Calculated properties

Q: What does RPBE-D3//r2SCAN+rVV10 give for AlCl3 adsorbed on amorphous SiO2 with 4.1 Si-CH3 per nm² (coverage 0.69 per nm², intact) (remark: not checked against measurements; one small patch, and a learned potential made the glass; counts from the monomer, though the vapour can be largely dimers)?
A: The electronic adsorption energy ΔE_ads, exothermic negative is -1.14 eV.

Task: estimate the ωB97M-V//r2SCAN+rVV10 result for SiF4 adsorption on Si(100)-2×1 with a single H on each atom of every dimer (molecular adsorbate, areal density 0.85 nm⁻²) (remark: not checked against measurements).
Answer: electronic adsorption energy ΔE_ads, exothermic negative -0.27 eV

Q: What does rev-vdW-DF2//r2SCAN+rVV10 give for SnCl2/hydroxylated α-Al2O3(0001), bridging OH density 15.3 nm⁻² (molecular adsorbate, areal density 0.73 nm⁻²) (remark: not checked against measurements)?
A: The electronic adsorption energy ΔE_ads, exothermic negative is -1.81 eV.

Task: estimate the ωB97M-V//r2SCAN+rVV10 result for GaMe3 adsorbed on bare monoclinic HfO2(-111) (molecular adsorbate, areal density 0.76 nm⁻²) (remark: not checked against measurements).
Answer: electronic adsorption energy ΔE_ads, exothermic negative -1.62 eV